First-principles data

Q: What does DFT-r2SCAN give for Am2CuRbS4 (No. 63)?
A: The average partial charge on rubidium by Bader partitioning is 0.82 e, the average partial charge on copper by Bader partitioning is 0.51 e, the average partial charge on americium by Bader partitioning is 1.68 e and the average partial charge on sulfur by Bader partitioning is -1.17 e.

Task: estimate the r2SCAN+rVV10 result for ZrP2Se6 (No. 84).
Answer: average partial charge on zirconium by Bader partitioning 2.00 e, average partial charge on phosphorus by Bader partitioning 0.42 e and average partial charge on selenium by Bader partitioning -0.47 e

Task: estimate the DFT-r2SCAN result for RuCuLiF6 (No. 7).
Answer: average partial charge on lithium by Bader partitioning 0.92 e, average partial charge on copper by Bader partitioning 1.34 e, average partial charge on ruthenium by Bader partitioning 1.89 e and average partial charge on fluorine by Bader partitioning -0.69 e

Q: What does DFT-r2SCAN give for Sn5Pt5Nb4 (No. 82)?
A: The average partial charge on niobium by Bader partitioning is 1.45 e, the average partial charge on platinum by Bader partitioning is -1.63 e and the average partial charge on tin by Bader partitioning is 0.47 e.

Task: estimate the DFT-r2SCAN result for Sr13Al14 (C2/m).
Answer: average partial charge on strontium by Bader partitioning 1.22 e and average partial charge on aluminum by Bader partitioning -1.13 e

Q: What does DFT-r2SCAN give for Ti5CaBa4O15 (No. 123)?
A: The average partial charge on barium by Bader partitioning is 1.57 e, the average partial charge on calcium by Bader partitioning is 1.65 e, the average partial charge on titanium by Bader partitioning is 2.33 e and the average partial charge on oxygen by Bader partitioning is -1.30 e.

Task: estimate the DFT-r2SCAN result for Ba5InGa2 (I4/mcm).
Answer: average partial charge on barium by Bader partitioning 1.01 e, average partial charge on indium by Bader partitioning -2.19 e and average partial charge on gallium by Bader partitioning -1.43 e

Q: What does DFT-r2SCAN give for Cr2ZnSrO8 (No. 148)?
A: The average partial charge on strontium by Bader partitioning is 1.71 e, the average partial charge on zinc by Bader partitioning is 1.48 e, the average partial charge on chromium by Bader partitioning is 2.17 e and the average partial charge on oxygen by Bader partitioning is -0.94 e.